{"formula": "CuIn₂S₄", "sg": "I4₁/amd, No. 141", "case": "Ge-on-In substitution, 1 in 8", "xc": "LDA", "remark": "doubtful: it includes the strain energy of another functional's geometry", "substitution energy E_sub [eV]": 0.3}
{"formula": "ordered Mg₀.₈Zn₀.₂O", "sg": "Immm, No. 71", "case": "Cd-on-Zn substitution, 1 in 5", "xc": "PBE", "remark": "doubtful: it includes the strain energy of another functional's geometry", "substitution energy E_sub [eV]": 1.4}
{"formula": "ordered Mg₀.₆Zn₀.₄O", "sg": "I4/mmm, No. 139", "case": "In-on-Mg substitution (site 1 of 2), 1 in 15", "xc": "LDA", "remark": "doubtful: it includes the strain energy of another functional's geometry", "substitution energy E_sub [eV]": 5.1}
{"formula": "face-centered cubic nickel", "case": "Ir substitutional, 1 in 27", "xc": "LDA", "substitution energy E_sub [eV]": 0.2}
{"formula": "GeSi2N4", "sg": "Pm", "case": "Sb substituting for Ge (site 2 of 2), 1 in 4", "xc": "PBEsol", "remark": "doubtful", "substitution energy E_sub [eV]": 4.6}
{"formula": "Sc₂Ge₂S₅", "sg": "P-3m1, No. 164", "case": "Zr-on-Sc substitution, 1 in 8", "xc": "optB88-vdW", "remark": "doubtful: it includes the strain energy of another functional's geometry", "substitution energy E_sub [eV]": 1.4}
{"formula": "calcium lanthanum sulfide", "sg": "I-42d, No. 122", "case": "Na-on-Ca substitution, 1 in 4", "xc": "LDA", "substitution energy E_sub [eV]": 3.2}
{"formula": "xenotime yttrium phosphate", "sg": "I4₁/amd, No. 141", "case": "F-on-O substitution, 1 in 24", "xc": "PBEsol", "substitution energy E_sub [eV]": 2.2}